DFT results

rSCAN run on CdRbSbBr3Cl3 (P1, No. 1) finished: electron band mass = 1.12 m_e
HSEsol run on hafnium(IV) sulfide (R-3m, No. 166), two-dimensional crystal, 3 ML finished: electron band mass = 0.41 m_e
SCAN+rVV10 run on Ga2SiGeO6 (P31m, No. 157) finished: electron band mass = 0.33 m_e
BEEF-vdW run on Ti3Fe5RuSi2Ge (Cm) (remark: doubtful: the gap is so narrow that the bands may be inverted) finished: electron band mass = 1.85 m_e
DFT-LDA run on Li2BaSrBi2 intermetallic (P-3m1, No. 164) finished: electron band mass = 0.30 m_e
DFT-LDA run on dialuminum triselenide (Cmc2_1, No. 36) finished: electron band mass = 0.48 m_e
r²SCAN run on Zn8Hg2S2Te5Se3 (C2, No. 5) finished: electron band mass = 0.10 m_e
r2SCAN+rVV10 run on Sb2STe2 (R-3m, No. 166), two-dimensional crystal, 1L nanosheet finished: electron band mass = 0.11 m_e
MS1 run on BaPb4Te4S (Immm) finished: electron band mass = 0.18 m_e
optB86b-vdW run on Bi3Sb3S2Te7 (P1, No. 1), two-dimensional crystal, 2 ML finished: electron band mass = 0.14 m_e
r²SCAN run on ZnAgPS2O2 (C2, No. 5) finished: electron band mass = 0.32 m_e
r²SCAN run on K4InBr4Cl (I4/m) finished: electron band mass = 0.71 m_e